Crystal, Symmetry, Case, Functional, Remark, Result
protolytic elimination of HN(CH₃)₂ from SiH₃N(CH₃)₂ + CH₃C(O)OH to form SiH₃OC(CH₃)(O) in the gas phase, -, -, PBE0-D3(BJ)//ωB97X-D3(BJ), the same calculation in ωB97M-V missed its lab check on activation energies; the saddle lies below the separated products, "activation enthalpy at 298 K (from separated reactants, singlet path) -32.0 kJ/mol"
"In-Ga-Zn oxide (amorphous, 2:3:1 metal atomic ratio)", -, "Ga atom (with a share of the trapped electrons; neighbours O at 1.90, 1.97, 1.97 and 2.00 Å; nearest metal Ga at 2.91 Å; 1.83 Å from the defect) at an O vacancy (charge 0; the missing O was bonded to 1 In and 2 Ga; nearest metals In at 1.6 Å, Ga at 1.8 Å, Ga at 2.1 Å, In at 2.9 Å and In at 3.6 Å)", r²SCAN, such values missed their lab check; a learned potential made the glass, quadrupole coupling C_Q of ⁷¹Ga 22.4 MHz; field-gradient asymmetry η 0.11
an extra F atom in amorphous W4N, -, "in one cell, at the most stable site, with nearby atoms W 2.08, W 2.10, W 2.24 Å away, without zero-point energy", RPBE on rescaled r2SCAN geometries, "not checked against measurements; the glass itself settled at a site, which makes this unsure; a most stable site has a host atom moved to another place, and a lower one may have been missed; a learned potential made the glass", "solution energy at the most stable site (per atom, from F2 gas) -1.53 eV"
cubic indium oxide, -, "Tc at the In position (TcIn), In site with 6 O ligands, mean bond length 2.18 Å, net spin moment 2 μB when the charge is +2 and 3 μB when it is +1, metastable geometry at charge +2", HSE, such energies were too low in their lab check, vertical emission energy if radiative (electron capture at charge +2) 0.78 eV; vertical photoionization energy (electron release from charge +1) 2.56 eV
SiH₂ on Ru/Si-terminated RuSi(110) (CsCl type) with 15.4 F/nm² precoverage, -, slab cell with a surface area of 0.97 nm², rev-vdW-DF2, the surface itself rearranges; the layer rearranges into a lower form than its reference; the search may have missed a lower arrangement of the layer; may include a further rebuilding of the surface; the layer is metastable, net Bader charge on the adsorbate 0.57 e; work function change on adsorption -0.20 eV; highest harmonic wavenumber of the adsorbate 2270 cm-1
4H-SiC, P63mc, "Ge on Si's site next to interstitial H, on the quasi-cubic site of Si, net spin 0 μB at charge +1 and 1 μB at charge 0, in a metastable form at charge +1", HISS, one charge is never the lowest (negative U); such values missed their lab check, "relaxation energy (charge +1, from the geometry of charge 0) 2.99 eV"
baddeleyite (zirconia), -, "Ta at the Zr position (TaZr), spin-polarized, total moment 0 μB at charge state +1 and 1 μB at charge state 0", r²SCAN, this method missed its lab check, transition level above valence band (+1/0) 3.87 eV; transition level below conduction band (+1/0) 0.28 eV
antipolar Pbca-Hf₀.₅Zr₀.₅O₂ with 6.25% of the host cations replaced by barium and 3.12% of the oxygen sites left vacant to compensate, -, "in-plane cell vectors of the polar phase's (001) plane scaled by -2% biaxial strain, own orientation of lowest energy, one special quasi-random Hf₁₅Zr₁₅Ba₂O₆₂ cell", r²SCAN, not checked against measurements, energy relative to the polar Pca21 film -50.3 meV per formula unit
ferroelectric Pca2_1 ZrO₂(001) film sandwiched between Mo(110) electrodes under short-circuit conditions, -, "8 cation planes thick, bcc Mo strained to fit the film, abrupt single-domain model, polarization counted from cubic fluorite, with 1/2 O removed for each outermost cation at its top interface, at the bottom electrode", LDA on r2SCAN+rVV10 geometries, the same calculation in r2SCAN+rVV10 missed its lab check; includes any change in the interface's bonding, change in the electron barrier on polarization switching (pointing away from the electrode minus toward it) -0.02 eV
"In-Ga-Zn oxide (amorphous, 10:1:1 metal atomic ratio)", -, "In atom (neighbours O at 2.00, 2.08, 2.09, 2.15 and 2.59 Å; nearest metal Zn at 3.06 Å; 3.72 Å from the defect) at an O vacancy (charge +1; the missing O was bonded to 3 In; nearest metals In at 2.2 Å, In at 2.3 Å, In at 2.8 Å, Zn at 3.6 Å and In at 3.7 Å)", r²SCAN, not checked against measurements; a learned potential made the glass; it may ionize in a larger cell; this method's Ga and In couplings were 30 to 70% too small in two measured radicals; the isotropic part lacks core polarization; this form is never the stable one in HSE06, isotropic ¹¹⁵In hyperfine coupling 80.0 MHz; principal ¹¹⁵In hyperfine value (smallest in size) 79.0 MHz; principal ¹¹⁵In hyperfine value (middle in size) 79.9 MHz; principal ¹¹⁵In hyperfine value (largest in size) 81.2 MHz
inverse spinel zinc orthostannate, No. 91, Ti at an interstitial site (Tiᵢ), DD-RSH-CAM, a lower state may be missing; less sure for a partly filled d or f shell; the host's gap may be too wide; the guest may have taken a host atom's site; this method missed its lab check, transition level above valence band (+4/+3) 3.06 eV; transition level below conduction band (+4/+3) 1.71 eV
InGaZnO₄ in non-crystalline form, -, "reaction In-O + HCl → In-Cl + H-O of one molecule with one In-O bond, bond length 2.15 Å (representative site), attacked In bonded to 5 O, leaving O bonded to 1 Ga, 1 Zn and 2 In, angles to the bond 105°, 106° and 120°", r2SCAN+rVV10, a learned potential made the glass; other bonds change too; the molecule falls apart with no barrier, zero-point correction to the reaction energy (from the free gas and the empty glass) 0.18 eV
hydrogen-terminated silicon (111) surface with a single hydrogen atom on every outermost silicon atom, -, "ordered monolayer of the alkene C13H27N (Si-H* + R-CH=CH2 → Si-CH2CH2R*, R = 11-aminoundecyl), 2-molecule cell, 3.91 molecules/nm²", r2SCAN+rVV10 on rev-vdW-DF2 geometries, this kind of calculation missed its lab check; such changes were mostly too negative, "change in work function on coating (the step in the vacuum level, with no band bending) -1.52 eV"
H interstitial near the interface of SiO₂ and Si₀.₅Ge₀.₅(001) strained to Si, -, "site in a-SiO₂ at 1.1 Å from interface no. 2, bound to 1 O in the +1 state and to 1 Si in the -1 state", HISS, one site in one model; its rebonding leaves an atom further out short of a bond; the same calculation in HSE06 missed its lab check, effective correlation energy U (charge 0) 0.21 eV
Bi at the coincidence interface of Mo(110) with Ti-terminated TiN(111), -, "one solute atom per 0.98 nm², matched at 14:13 surface cells, rotated by 0.8°, TiN strained by 0.2% and -2.7%", RPBE, "not checked against measurements; an idealized interface, with no sites tried inside the TiN", segregation energy from a substitutional site in bulk Mo (negative if bound) (most stable site) -1.13 eV
short-circuited Ru(0001)/wurtzite AlN(0001)/Ru(0001) capacitor, -, "8 cation planes thick, hcp Ru strained to fit the film, abrupt single-domain model, with 2/3 N added for each outermost cation at its top interface, polarized away from the top interface", RPBE on r2SCAN+rVV10 geometries, the same calculation in HSE06 missed its lab check, electron barrier (interface that the polarization points away from) 1.46 eV; electron barrier (interface that the polarization points toward) 2.73 eV; hole barrier (interface that the polarization points away from) 2.90 eV; hole barrier (interface that the polarization points toward) 1.63 eV
clean Ge(001)-(2×1) apart from the reaction site, -, "reaction Cl* + H* → HCl(g) (recombinative desorption) at facing atoms of two dimer rows (Ge-Cl and Sn-H), in-plane supercell area 2.56 nm²", r2SCAN+rVV10, not checked against measurements, "reaction energy (to the separated products) 1.25 eV; reaction energy (to the adsorbed products, before desorption) 0.91 eV; desorption energy of the gaseous product 0.35 eV"
pristine α-Al₂O₃(0001), -, "ordered monolayer of the phosphonic acid C11H26NO3P (R-PO(OH)2 → RPO3H* + H*, R = 11-aminoundecyl, H* on a surface anion), 1-molecule cell, 2.56 molecules/nm²", rev-vdW-DF2, "this kind of calculation missed its lab check; such changes were mostly too negative; protons moved, so the layer isn't quite the equation's product; includes a rearrangement of the surface", "change in work function on coating (the step in the vacuum level, with no band bending) -0.13 eV"
the reaction SiH2I2* → SiH2I* + I* on Si-terminated NiSi2(111) precovered with 5.2 CH2CHCH2 per nm², -, 1.15 nm² cell, rev-vdW-DF2, not checked against measurements; the surface itself rearranges; the layer has a lower arrangement that the search missed; the search may have missed a lower arrangement of the layer, reaction energy (each species adsorbed separately) -0.27 eV
"SnSSe on SnS₂ with the S plane at the interface (S-Sn-Se upward), sliding from AbC AcB to AbC BaC stacking", -, "stacking sequence read from the bottom up, capital letters denote anions, lattice-matched by strain", rev-vdW-DF2, not checked against measurements, lattice constant 3.715 Å; change in the electrostatic potential step (vacuum above minus below) -53.9 mV; switchable 2D polarization (half the magnitude of the change in the vertical dipole per area) 0.239 pC/m
wurtzite GaN, P63mc, "Ge on Ga's site next to Li on Ga's site, charge 0, spin 1/2, about Cs symmetry, nucleus: N with 3 Ga at 1.94 Å, with the most spin", r2SCAN on HSE06 geometries, -, quadrupole coupling eQVzz/h of ¹⁴N 3.72 MHz; net spin on the atom (in its Voronoi cell) 0.717 electrons
"initially bare Ge(100), with buckled dimers (p(2×2)), then modified (added HF: 1.6 per nm²)", -, "recoil ejection of F from the surface, kick along the outward normal to the F atom, which has 1 F-Ge bond to the surface and is outermost, 1.28 nm² cell at 0 K, one trajectory after a recoil of 5.227 eV", r2SCAN molecular dynamics, -, greatest force pulling the F back 3.15 eV/Å; rise of the F at the greatest force 0.45 Å; angle of its flight from the normal (as the F comes clear) 14 degrees; kinetic energy of its lateral motion (as the F comes clear) 0.05 eV; kinetic energy of the slab (as the F comes clear) 0.11 eV; largest displacement in the slab (as the F comes clear) 0.32 Å
"In-Ga-Zn oxide (amorphous, 2:1:2 metal atomic ratio)", -, "In atom (bonded to 5 O and 1 H; to 5 O without the defect; 2.00 Å from the defect) at an O vacancy holding two H (charge 0; as two H on metals; the missing O was bonded to 1 In, 1 Ga and 1 Zn; nearest metals Ga at 1.7 Å, Zn at 2.1 Å, In at 2.2 Å, Zn at 3.4 Å and Ga at 3.5 Å)", HSE06 on r2SCAN geometries, "such values missed their lab check, which had only other elements; a learned potential made the glass", quadrupole coupling C_Q of ¹¹⁵In 168 MHz
O vacancy near the interface of SiO₂-on-Si(001) (structure model 3), -, "5.7 Å into the amorphous SiO2 from interface 1, total charge 0, reaction: Si-Si + a free H atom → Si• + H-Si, or a bridge of H", LC-ωPBE, one path at one site in one model; not checked against measurements, energy of the initial state relative to the neutral site alone and a free H atom 0.03 eV; energy of the transition state relative to the neutral site alone and a free H atom 0.08 eV; energy of the final state relative to the neutral site alone and a free H atom -2.17 eV
"hydroxylated wurtzite ZnO(101̄0) slab with surface densities of 3.0 terminal OH, 3.0 bridging OH and 3.0 H₂O per nm²", -, "C atom (in C3H9Si; bonded to 3 H and Si; one of 3 alike) of the adsorbed product of the step O-H* + SiMe3(NMe2) → O-SiMe3* + HNMe2, coverage 0.75 × 10¹⁴ cm⁻²", r2SCAN ΔSCF on r2SCAN+rVV10 geometries, "its lab check passed, but had no case like this; the product may have lower forms", "core-level C 1s binding energy (from the vacuum level of the adsorbate-free surface, calibrated to one measured line) 288.63 eV"
"silanol-terminated SiO₂(101) in the α-cristobalite structure, αOH = 4.9 OH/nm² (single silanols only)", -, "reaction O-H* + SbI3 → O-SbI2* + HI (first ligand exchange), in-plane supercell area 1.63 nm²", transition-state theory on RPBE//r2SCAN+rVV10, r2SCAN+rVV10 missed its lab check on barriers; a higher saddle may lie on the way, "log10 of the rate of crossing the barrier in s⁻¹ (from the gas at 1 Torr, per free site, 100 °C) -18.2; log10 of the rate of crossing the barrier in s⁻¹ (from the gas at 1 Torr, per free site, 200 °C) -14.5; log10 of the rate of crossing the barrier in s⁻¹ (from the gas at 1 Torr, per free site, 300 °C) -12.1; log10 of the rate of crossing the barrier in s⁻¹ (from the gas at 1 Torr, per free site, 400 °C) -10.4"
bond-breaking step that turns adsorbed CH₃CH₂CH₂C into adsorbed CH₃CH₂CHC plus hydrogen adatom on Co/Si-terminated CoSi₂(110), -, -, optB88-vdW//rev-vdW-DF2, the same calculation in rev-vdW-DF2 missed its lab check, activation barrier from the adsorbed reactant 0.90 eV
"Mo(110), with half a layer of O in threefold hollows (2×1)", -, "one impact of a neutral 50 eV Ar atom, incident along the normal, aimed at a point 0.1 Å from the highest Mo atom, on a line that passes 1.77 Å from O 1.1 Å above the top and 1.78 Å from O 1.1 Å above the top, slab at 0 K, at the moment of the greatest force on the projectile", r2SCAN molecular dynamics, "one trajectory, not a mean", "force on the projectile 116.6 eV/Å; distance from the projectile to the nearest Mo atom 1.37 Å; depth of the projectile (below the host's highest atom, negative above it) -1.28 Å; kinetic energy of the projectile 7.69 eV"
V_O near the m-ZrO₂(001)/a-SiO₂ interface, -, "1.9 Å into the amorphous SiO2 from interface 2, at a site bonded to 2 Si, Fermi level at the VBM of monoclinic ZrO2, against O2 molecules", HSE, one site in one model; not converged with the cell's size; not checked against measurements, formation energy (charge +2) -0.31 eV
[In(C₃H₄N₂)₂(H₂O)₄]³⁺(aq) ⇌ [In(C₃H₄N₂)₂(OH)(H₂O)₃]²⁺(aq) + H⁺(aq), -, "ligand, in any protonation state: imidazole", ωB97M-V/SMD//B3LYP-D4 with 12 explicit outer waters, this method missed its lab check; the method's mean absolute error on like measurements is 1.6 log units; a structure keeps a stray imaginary mode, pKa at 25 °C 4.5; standard Gibbs energy of reaction at 25 °C 25.9 kJ/mol
ordered Hf₀.₅Zr₀.₅O₂, No. 7, "Ga–vacancy defect pair (GaHf–VO), O site, CN = 2 Hf + 1 Zr, ⟨d⟩ = 2.11 Å, M = 0 μB (q = +1) and 1 μB (q = 0), metastable geometry for q = +1", HSE06 + one-dimensional multiphonon theory, "one charge is never the lowest (negative U); from an extrapolated curve; near or past the s-wave limit, so it only shows fast capture; such values missed their lab check badly, and real capture can be far faster", direct multiphonon capture cross-section at 300 K (electron capture at charge +1) 1.7e-14 cm²; direct multiphonon capture cross-section at 150 K (electron capture at charge +1) 2.8e-14 cm²; direct multiphonon capture cross-section at 450 K (electron capture at charge +1) 1.4e-14 cm²; direct multiphonon capture coefficient at 300 K (electron capture at charge +1) 1.5e-07 cm³/s; activation energy of the capture cross-section near 300 K (electron capture at charge +1) -0.02 eV
wurtzite aluminum nitride, No. 186, "Mg–vacancy defect pair (MgAl–VAl), charge -1, spin 3/2, about Cs symmetry, nucleus: Mg with 4 N at 2.00 to 2.03 Å, part of the defect, 2.02 Å from the atom with the most spin", HSE, the isotropic part lacks core polarization, isotropic ²⁵Mg hyperfine coupling a 0.97 MHz; axial ²⁵Mg hyperfine coupling b (A∥ = a + 2b) -0.15 MHz